Formula; Case; Functional; Remark; log10 of the forward rate constant in s⁻¹ at 200 °C, per site at unit coverages; log10 of the forward rate constant in s⁻¹ at 300 °C, per site at unit coverages; log10 of the forward rate constant in s⁻¹ at 400 °C, per site at unit coverages
reaction Ru(C6H6)(chd)* + O* → Ru(chd)* + cyclo[CH(O)CHCHCHCHCH]* on Ru(10-11); chd: 1,3-cyclohexadiene; harmonic transition-state theory on optB88-vdW//rev-vdW-DF2; "the same calculation in rev-vdW-DF2 missed its lab check on barriers; only an estimate, as no saddle converged"; 2.3; 4.2; 5.5